First-principles data

According to RPBE//r2SCAN+rVV10, the reaction MoO2Br2 → MoO2Br* + Br* on pristine W(110) (1.13 nm² supercell) (remark: r2SCAN+rVV10 missed its lab check on barriers; a higher saddle may lie on the way; a lower, reacted state exists; the saddle may be that of another motion) has an activation barrier relative to the adsorbed state of -0.17 eV.
According to optB88-vdW//r2SCAN+rVV10, the reaction Ru(tmm)(CO)3 → C7H5O3Ru* + H* (by C-H scission, on the surface's metal atoms; Ru(tmm)(CO)3 = tricarbonyl(trimethylenemethane)ruthenium) at a full inhibitor layer of aniline (bound by aniline → C6H6N* + ½ H2; 4.0 per nm²) on Ru(0001)-(2×2)-O (0.25 ML, hcp sites) (1.76 nm² supercell) (remark: not checked against measurements; an unconfirmed saddle; includes a rearrangement of the surface; the inhibitors move aside, over an unknown barrier) has a ΔETS (vs. separated reactants) of 1.46 eV, an activation barrier relative to the adsorbed state of 2.09 eV and a shift of the transition-state energy by the inhibitor, inhibited less uninhibited surface, each at its best site of 2.82 eV.